{"formula": "interstitial H near the interface of amorphous Al2O3 on amorphous InGa3Zn2O8", "case": "0.6 Å into the amorphous Al2O3 from interface 1, bonded to 1 O at charge +1, bonded to 2 O at charge -1", "xc": "HSE06 hybrid DFT", "remark": "one site in one model; one charge is only metastable; the H stays a proton, with its electrons on the stack's own atoms; this method missed its lab check; includes rebonding", "charge transition level above the a-InGa3Zn2O8 VBM for 0 → +1, at the fixed geometry of the initial charge state [eV]": 0.67, "E_relax after vertical transition (0 → +1) [eV]": 4.53, "configuration coordinate displacement ΔQ for the +1/0 transition [amu^½ Å]": 17.9}
{"formula": "an O vacancy near the interface of amorphous HfO2 on amorphous InGa3Zn2O8", "case": "1.7 Å into the amorphous InGa3Zn2O8 from interface 2, at a site bonded to 2 Ga + 1 In + 1 Zn", "xc": "HSE06 hybrid DFT", "remark": "one site in one model; a metastable level; the glass itself may hold the carrier; includes a wider rearrangement of the stack; not converged with the cell's size; this method missed its lab check; includes rebonding", "charge transition level above the a-InGa3Zn2O8 VBM for 0 → +1, at the fixed geometry of the initial charge state [eV]": 0.35, "E_relax after vertical transition (0 → +1) [eV]": 1.92, "configuration coordinate displacement ΔQ for the +1/0 transition [amu^½ Å]": 25.5}